{"compound": "ferroelectric LiNbO3", "space_group": "R3c", "system": "Ba_Li defect", "method": "DFT-r2SCAN", "number of unpaired electrons per defect of charge +1": 0.0, "number of unpaired electrons per defect of charge 0": 1}
{"compound": "ordered Mg0.5Zn0.5Se", "space_group": "P-4m2", "system": "P_Se defect, alloy with an ordered atomic arrangement", "method": "r²SCAN+rVV10", "number of unpaired electrons per defect of charge +2": 1, "number of unpaired electrons per defect of charge 0": 1, "number of unpaired electrons per defect of charge -1": 0.0, "P site-projected magnetic moment inside the PAW augmentation sphere, defect charge +2 [μ_B]": 0.29, "P site-projected magnetic moment inside the PAW augmentation sphere, defect charge 0 [μ_B]": 0.29}
{"compound": "cubic La2O3", "space_group": "Ia-3", "system": "Si on O's site", "method": "DFT-r2SCAN", "number of unpaired electrons per defect of charge -2": 0.0}
{"compound": "1T-HfS2", "system": "Fe_i defect", "method": "r²SCAN+rVV10", "remark": "a lower state may be missing", "number of unpaired electrons per defect of charge +3": 5, "number of unpaired electrons per defect of charge +2": 4, "number of unpaired electrons per defect of charge +1": 3, "number of unpaired electrons per defect of charge 0": 2, "Fe site-projected magnetic moment inside the PAW augmentation sphere, defect charge +3 [μ_B]": 3.77, "Fe site-projected magnetic moment inside the PAW augmentation sphere, defect charge +2 [μ_B]": 3.50}
{"compound": "ordered Sc0.125Al0.875N", "space_group": "Cm", "system": "Pd_i defect, alloy with an ordered atomic arrangement", "method": "DFT-r2SCAN", "remark": "the spin is unsure; a lower state may be missing", "number of unpaired electrons per defect of charge -2": 0.0, "Pd site-projected magnetic moment inside the PAW augmentation sphere, defect charge +3 [μ_B]": 0.36, "Pd site-projected magnetic moment inside the PAW augmentation sphere, defect charge +2 [μ_B]": 0.91, "Pd site-projected magnetic moment inside the PAW augmentation sphere, defect charge +1 [μ_B]": 0.48, "Pd site-projected magnetic moment inside the PAW augmentation sphere, defect charge -1 [μ_B]": 0.20}
{"compound": "InSb", "system": "Ni_i defect", "method": "r²SCAN+rVV10", "remark": "a lower state may be missing", "number of unpaired electrons per defect of charge +1": 1, "number of unpaired electrons per defect of charge 0": 0.0, "Ni site-projected magnetic moment inside the PAW augmentation sphere, defect charge +1 [μ_B]": 0.52}
{"compound": "GaAlSb2", "space_group": "P-4m2", "system": "Ir on Ga's site, an ordered alloy", "method": "r²SCAN+rVV10", "remark": "the spin is unsure; a lower state may be missing", "number of unpaired electrons per defect of charge +1": 1, "Ir site-projected magnetic moment inside the PAW augmentation sphere, defect charge +1 [μ_B]": 0.36}
{"compound": "HfSiO4", "space_group": "I4_1/amd", "system": "Ni_Si defect", "method": "DFT-r2SCAN", "remark": "a lower state may be missing", "number of unpaired electrons per defect of charge -3": 1, "number of unpaired electrons per defect of charge -4": 0.0, "Ni site-projected magnetic moment inside the PAW augmentation sphere, defect charge -3 [μ_B]": 0.94}
{"compound": "Si2CN4", "space_group": "Aea2", "system": "Ca on Si's site", "method": "DFT-r2SCAN", "number of unpaired electrons per defect of charge -1": 1, "number of unpaired electrons per defect of charge -2": 0.0}
{"compound": "ordered Mg0.25Zn0.75Se", "space_group": "P-43m", "system": "Ge_Se defect, alloy with an ordered atomic arrangement", "method": "DFT-r2SCAN", "remark": "a lower state may be missing; the spin is unsure", "number of unpaired electrons per defect of charge +4": 0.0}
{"compound": "Zn4SeS3", "space_group": "P-43m", "system": "interstitial P, an ordered alloy", "method": "DFT-r2SCAN", "remark": "the spin is unsure; a lower state may be missing", "number of unpaired electrons per defect of charge +3": 0.0, "number of unpaired electrons per defect of charge +2": 1, "number of unpaired electrons per defect of charge 0": 1, "number of unpaired electrons per defect of charge -1": 0.0, "P site-projected magnetic moment inside the PAW augmentation sphere, defect charge +2 [μ_B]": 0.24, "P site-projected magnetic moment inside the PAW augmentation sphere, defect charge 0 [μ_B]": 0.35}
{"compound": "ordered In0.25Al0.75As", "space_group": "P-43m", "system": "B_As defect, alloy with an ordered atomic arrangement", "method": "DFT-r2SCAN", "remark": "the spin is unsure", "number of unpaired electrons per defect of charge -1": 1, "number of unpaired electrons per defect of charge -2": 0.0, "B site-projected magnetic moment inside the PAW augmentation sphere, defect charge -1 [μ_B]": 0.19}